Computed values

Calculations on Mg4ZnS4Se [R3m] with MACE-MPA-0 (machine-learned potential) yield a K_0 of 56 GPa. With SevenNet-0 (machine-learned potential), we obtain for Pd2RhIn3 [P-3m1] a K_0 of 131 GPa. Calculations on MgPb2I6 [C2/m] with HSE06+D3(BJ) yield a K_0 of 18 GPa. With PBEsol, we obtain for InAl4P2Sb3 [Cm] a K_0 of 61 GPa.